- interstitial H near the Al$_{2}$O$_{3}$/Al$_{0.25}$Ga$_{0.75}$N(0001) interface, 5.0 Å into the Al0.25Ga0.75N from interface 2, the N face, (000-1), of Al0.25Ga0.75N against Al2O3, bonded to 1 N at charge +1, bonded to 1 Al + 2 Ga at charge -1: TASK (remark: one site in one model; shallow levels aren't counted) equilibrium charge state with E$_{F}$ = E$_{VBM}$ of Al$_{0.25}$Ga$_{0.75}$N 1 e, stable charge state at the CBM of Al$_{0.25}$Ga$_{0.75}$N -1 e